Calculated properties

ordered Cd0.5Zn0.5O (space group P-4m2, tetragonal)
functional: PBE+U
cell volume per atom: 14.2 Å³ per atom

monoclinic Ga2S3 (space group Cc)
functional: HSE06@PBE
calculated minimum direct band gap: 2.744 eV
observed: band gap 3.2 eV

HgO (space group P3221), +1.5% uniaxial strain along [1-100]
functional: PBE+D3(BJ)
remark: doubtful
average distance from each atom to its closest neighbor: 2.070 Å
smallest first-neighbour distance of oxygen: 2.070 Å
longest O–X distance (X = first-shell neighbor): 2.071 Å

AlBN2 (space group P3m1, trigonal)
functional: r2SCAN+rVV10
calculated bandgap energy: 0.00 eV